Calculated properties

With optB88-vdW//rev-vdW-DF2, we obtain for the fragmentation of adsorbed SiCl3CH2CHCH2 into CH2CHCH2 and SiCl3 adspecies on Si-terminated NiSi2(111) (remark: the same calculation in rev-vdW-DF2 missed its lab check) an activation energy from the adsorbed reactant of 1.42 eV and a TS energy vs. gas-phase reactant of 0.16 eV.
Calculations on dissociation of adsorbed CHCHCHCH into CHCHCHC* and H* on Si-terminated t-MoSi2(112) (tetragonal) with RPBE//rev-vdW-DF2 yield an activation energy from the adsorbed reactant of 0.81 eV.
With rev-vdW-DF2, we obtain for the reaction Ni(CH3CH(CH3)NCHCHNC(CH3)CH3)(iPr-dad)* → Ni(iPr-dad)* + CH3CH(CH3)NCHCHNC(CH3)CH3* on Al/Ni-terminated NiAl(110) (iPr-dad: 1,4-diisopropyl-1,4-diazabutadiene) (remark: this method missed its lab check; the barrier may be far too high, as the path may not begin at the reactant's lowest pose) an activation energy from the adsorbed reactant of 0.93 eV.
Calculations on the dissociation of adsorbed SiClF into adsorbed SiF and adsorbed Cl on the Ru/Si-terminated (110) surface of CsCl-type RuSi with rev-vdW-DF2 (remark: this method missed its lab check) yield an activation energy from the adsorbed reactant of 0.60 eV.
Calculations on the fragmentation of adsorbed Nb(CH3)2 into Nb(CH3) and CH3 adspecies on Si-terminated NbSi2(10-12) with rev-vdW-DF2 (remark: this method missed its lab check; a bond is so stretched that an adsorbate may be little more than its pieces) yield an activation energy from the adsorbed reactant of 0.12 eV.
Calculations on the SiHCH3* → SiCH3* + H* step on the Si-terminated IrSi(011) slab (axes b < a < c) with r2SCAN+rVV10//rev-vdW-DF2 (remark: the same calculation in rev-vdW-DF2 missed its lab check; the saddle has no imaginary mode on a rigid slab) yield an activation energy from the adsorbed reactant of 0.53 eV.
Calculations on the fragmentation of adsorbed SiBr2CH3 into CH3 and SiBr2 adspecies on Si-terminated TaSi2(10-12) with r2SCAN+rVV10//rev-vdW-DF2 (remark: the same calculation in rev-vdW-DF2 missed its lab check) yield an activation energy from the adsorbed reactant of 0.84 eV.
Calculations on the formation of acac_ads and H_ads from Hacac_ads on the Pt(111) slab (Hacac: acetylacetone (enol), acac: acetylacetonate) with rev-vdW-DF2 (remark: this method missed its lab check) yield an activation energy from the adsorbed reactant of 0.65 eV and a TS energy vs. gas-phase reactant of -0.57 eV.
Calculations on SiBrCH3(ads) → CH3(ads) + SiBr(ads) on C49-TiSi2(021) (Si termination, a < c < b) with optB88-vdW//rev-vdW-DF2 (remark: the same calculation in rev-vdW-DF2 missed its lab check) yield an activation energy from the adsorbed reactant of 1.37 eV.
With RPBE//rev-vdW-DF2, we obtain for the bond scission of adsorbed CHC(O)O that gives CC(O)O* and H* on molybdenum (110) an activation energy from the adsorbed reactant of 1.03 eV.
Calculations on splitting of SiHCH3* into co-products CH3* and SiH* on the (111) face of copper with optB88-vdW//rev-vdW-DF2 (remark: the same calculation in rev-vdW-DF2 missed its lab check) yield an activation energy from the adsorbed reactant of 1.17 eV.
With optB88-vdW//rev-vdW-DF2, we obtain for the reaction RuF* → Ru* + F* on Ru(0001) precovered with 7.9 SiF per nm² (supercell area of 1.02 nm²) (remark: the same calculation in rev-vdW-DF2 missed its lab check on clean surfaces' barriers; the layer rearranges into a lower form than its reference; the layer has a lower arrangement that the search missed; the barrier may be too high, as the path starts above the reactants' lowest state; counts from the reactant's rearranged layer; the top may be too high, as its layer is in a higher form than the reactant's; the search may have missed a lower arrangement of the layer; a lower path, on which other bonds change too, may exist) an activation energy from the adsorbed reactant of 1.81 eV.
With r2SCAN+rVV10//rev-vdW-DF2, we obtain for the reaction AlH(CH3)2* → Al(CH3)2* + H* on Al/Sc-terminated Al3Sc(111) (remark: the same calculation in rev-vdW-DF2 missed its lab check) an activation energy from the adsorbed reactant of 0.00 eV and a TS energy vs. gas-phase reactant of -1.81 eV.
With rev-vdW-DF2, we obtain for the reaction Al(CH3CH(CH3)O)I* → Al(CH3CH(CH3)O)* + I* on Al-terminated γ-TiAl(110) (remark: this method missed its lab check; the top lies below the separated reactants or products) an activation energy from the adsorbed reactant of 0.66 eV.
With r2SCAN+rVV10//rev-vdW-DF2, we obtain for Ta(NH2)Cl4* isomerization to Ta(HCl)(NH)Cl3* on ε-TaN(10-11) (N termination) (remark: the same calculation in rev-vdW-DF2 missed its lab check; a bond is so stretched that an adsorbate may be little more than its pieces; the barrier may be far too high, as the path may not begin at the reactant's lowest pose) an activation energy from the adsorbed reactant of 1.78 eV.
With optB88-vdW//rev-vdW-DF2, we obtain for dissociation of adsorbed SiI3OH into SiI2OH* and I* on Si-terminated Mo3Si(110) (remark: the same calculation in rev-vdW-DF2 missed its lab check; the barrier may be too low, as DFT didn't follow the whole path) an activation energy from the adsorbed reactant of 0.38 eV and a TS energy vs. gas-phase reactant of -1.96 eV.
Calculations on the reaction Si(CH3)2(OC(CF3)(CHC(CF3)(O)))* → hfac* + Si(CH3)2* on Ir(111) (hfac: hexafluoroacetylacetonate) with optB88-vdW//rev-vdW-DF2 (remark: the same calculation in rev-vdW-DF2 missed its lab check) yield an activation energy from the adsorbed reactant of 0.68 eV.
Calculations on splitting of Co(CH2CHCH2)(CO)2* into co-products Co(CO)2* and CH2CHCH2* on the (0001) face of cobalt with optB88-vdW//rev-vdW-DF2 (remark: the same calculation in rev-vdW-DF2 missed its lab check) yield an activation energy from the adsorbed reactant of 0.49 eV.
With optB88-vdW//rev-vdW-DF2, we obtain for the reaction Al(CH3)2Br* → Al(CH3)2* + Br* on Al-terminated Al3Ta(110) (remark: the same calculation in rev-vdW-DF2 missed its lab check) an activation energy from the adsorbed reactant of 0.37 eV and a TS energy vs. gas-phase reactant of -1.16 eV.
Calculations on the surface reaction SiHN(CH3)2* → N(CH3)2* + SiH* on the Si termination of TiSi(210) indexed with b < c < a with r2SCAN+rVV10//rev-vdW-DF2 (remark: the same calculation in rev-vdW-DF2 missed its lab check) yield an activation energy from the adsorbed reactant of 1.08 eV.
Calculations on the bond-breaking step that turns adsorbed CH3N(CH3)CH2CHN(CH2)CH3 into adsorbed CH3N(CH3)CH2CHN(CH)CH3 plus hydrogen adatom on Al/Co-terminated CoAl(110) with optB88-vdW//rev-vdW-DF2 (remark: the same calculation in rev-vdW-DF2 missed its lab check) yield an activation energy from the adsorbed reactant of 0.61 eV.
With optB88-vdW//rev-vdW-DF2, we obtain for splitting of CH3NH* into co-products CH3* and NH* on the (111) face of rhodium (remark: the same calculation in rev-vdW-DF2 missed its lab check) an activation energy from the adsorbed reactant of 1.48 eV.
With rev-vdW-DF2, we obtain for the fragmentation of adsorbed COOH into CO and OH adspecies on Al-terminated RuAl(100) (remark: this method missed its lab check) an activation energy from the adsorbed reactant of 0.56 eV.
With RPBE//rev-vdW-DF2, we obtain for bond scission in MoO2(HCl)N* to give MoO2N* and HCl* on a β-Mo2N(001) slab terminated by Mo and N atoms (remark: only an estimate, as no saddle converged; further bonds break past the saddle; the top lies below the separated reactants or products) an activation energy from the adsorbed reactant of -0.02 eV.
Calculations on the reaction Ir(Me-amd)(CO)2* → Ir(CO)2* + Me-amd* on Al/Ir-terminated IrAl(110) (Me-amd: N,N'-dimethylacetamidinate) with RPBE//rev-vdW-DF2 yield an activation energy from the adsorbed reactant of 0.18 eV and a TS energy vs. gas-phase reactant of -0.75 eV.